| formula | system | theory | remark | result |
|---|---|---|---|---|
| H as an interstitial at the interface of CoSi2(111) on Si(111), type B | 1.95×10¹⁴ per cm² | r2SCAN meta-GGA | the contact is strongly strained; a lone dopant may differ; an idealized interface; this method failed its lab check | interface segregation energy E_seg with respect to bulk Si -1.22 eV; energy of segregation to the interface from within CoSi2 -0.37 eV; relative solute energy in bulk CoSi2 (solute in bulk Si taken as zero) -0.85 eV |
| B impurity on a mixed (Ge,Si) site at the interface between CoSi2(001) and Si0.5Ge0.5(001) | 1.62×10¹⁴/cm² | HSE06 hybrid DFT | another sort of site lies lower; the contact is strongly strained; an idealized interface; the same calculation in r2SCAN failed its lab check | energy of segregation to the interface from within Si0.5Ge0.5 -0.97 eV; energy of segregation to the interface from within CoSi2 -1.73 eV; impurity energy difference (CoSi2 bulk minus Si0.5Ge0.5 bulk) 0.76 eV |
| B_Si substitutional impurity at the CoSi2(001)∥Si(001) interface, sevenfold-coordinated variant | 0.84×10¹⁴/cm² | r2SCAN meta-GGA | another sort of site lies lower; the contact is strongly strained; the reference site may not be converged; an idealized interface; this method failed its lab check | interface segregation energy E_seg with respect to bulk Si -0.18 eV; energy of segregation to the interface from within CoSi2 -1.19 eV |
| Te in place of As or P at the interface of In0.5Ga0.5P on GaAs(001) | 1.56×10¹⁴ per cm² | r2SCAN meta-GGA | - | energy of segregation to the interface from within GaAs -0.02 eV; energy of segregation to the interface from within In0.5Ga0.5P 0.01 eV; impurity energy difference (In0.5Ga0.5P bulk minus GaAs bulk) -0.03 eV |
| interstitial H atom at the GaP-on-Si(001) interface | 1.69×10¹⁴/cm² | r2SCAN meta-GGA | - | interface segregation energy E_seg with respect to bulk Si -0.06 eV; energy of segregation to the interface from within GaP -0.42 eV; relative solute energy in bulk GaP (solute in bulk Si taken as zero) 0.37 eV |
| O substituting for As or P at the In0.5Ga0.5P/GaAs(001) interface | 1.56×10¹⁴/cm² | HSE06 hybrid DFT | - | energy of segregation to the interface from within GaAs -0.50 eV; energy of segregation to the interface from within In0.5Ga0.5P -0.02 eV; impurity energy difference (In0.5Ga0.5P bulk minus GaAs bulk) -0.48 eV |
| substitutional In at the SiO2/Si(110) interface, Si site, graded interface model | 0.8×10¹⁴/cm² | r2SCAN meta-GGA | an idealized interface; this method failed its lab check | interface segregation energy E_seg with respect to bulk Si -0.41 eV |
| Fe substituting for Al or Ga at the Al0.25Ga0.75As/GaAs(001) interface | 1.56×10¹⁴/cm² | r2SCAN meta-GGA | - | energy of segregation to the interface from within GaAs 0.00 eV; energy of segregation to the interface from within Al0.25Ga0.75As -0.01 eV; impurity energy difference (Al0.25Ga0.75As bulk minus GaAs bulk) 0.01 eV; shift of the VBO and CBO (Al0.25Ga0.75As − GaAs) 0.02 eV |
| interstitially incorporated F at the boundary between C49-TiSi2(021) and the Si(110) substrate | 0.6×10¹⁴/cm² | r2SCAN meta-GGA | another sort of site lies lower; the contact is strongly strained; an idealized interface; this method failed its lab check | interface segregation energy E_seg with respect to bulk Si -2.39 eV; segregation energy E_seg referenced to C49-TiSi2 bulk (negative = favors interface) -3.65 eV |
| Te_Si substitutional impurity at the CoSi2(001)∥Si(001) interface, sevenfold-coordinated variant | 1.69×10¹⁴/cm² | HSE06 hybrid DFT | the contact is strongly strained; a lone dopant may differ; an idealized interface; the same calculation in r2SCAN failed its lab check | interface segregation energy E_seg with respect to bulk Si -1.41 eV; energy of segregation to the interface from within CoSi2 -1.12 eV |
| Se in place of Ge at the interface of NiGe(010) on Ge(001) | 1.55×10¹⁴ per cm² | r2SCAN meta-GGA | the reference site may not be converged; an idealized interface; this method failed its lab check | interface segregation energy E_seg with respect to bulk Ge -1.50 eV; energy of segregation to the interface from within NiGe -0.62 eV; relative solute energy in bulk NiGe (solute in bulk Ge taken as zero) -0.88 eV |
| interstitial Li atom at the Si0.75Ge0.25-on-Si(001) interface | 0.84×10¹⁴/cm² | r2SCAN meta-GGA | the alloy is an ordered stand-in | interface segregation energy E_seg with respect to bulk Si -0.08 eV; energy of segregation to the interface from within Si0.75Ge0.25 0.02 eV |
| fluorine at an interfacial interstitial position in the NiSi(100)/Si(111) contact | 1.3×10¹⁴/cm² | r2SCAN meta-GGA | another sort of site lies lower; the contact is strongly strained; an idealized interface; this method failed its lab check | interface segregation energy E_seg with respect to bulk Si -1.29 eV; energy of segregation to the interface from within NiSi -2.81 eV; relative solute energy in bulk NiSi (solute in bulk Si taken as zero) 1.52 eV |
| Cu as an interstitial at the interface of C49-TiSi2(021) on Si(110) | 1.19×10¹⁴ per cm² | HSE06 hybrid DFT | another sort of site lies lower; the contact is strongly strained; an idealized interface; the same calculation in r2SCAN failed its lab check | interface segregation energy E_seg with respect to bulk Si -2.04 eV; segregation energy E_seg referenced to C49-TiSi2 bulk (negative = favors interface) -1.80 eV; transfer energy of the impurity from bulk Si to bulk C49-TiSi2 -0.24 eV |
| La impurity at the W site of the WSi2(110)/Si(001) heterointerface | 0.56×10¹⁴/cm² | r2SCAN meta-GGA | another sort of site lies lower; an idealized interface; this method failed its lab check | energy of segregation to the interface from within WSi2 -5.80 eV; change in electron barrier height upon doping -0.07 eV |
| Si→Al substitution at the ScSi(010)/Si(001) junction interface | 1.69×10¹⁴/cm² | HSE06 hybrid DFT | a nearly equal site gives another shift; the reference site may not be converged; a lone dopant may differ; an idealized interface; the same calculation in r2SCAN failed its lab check | interface segregation energy E_seg with respect to bulk Si -1.29 eV; energy of segregation to the interface from within ScSi -0.98 eV; relative solute energy in bulk ScSi (solute in bulk Si taken as zero) -0.30 eV |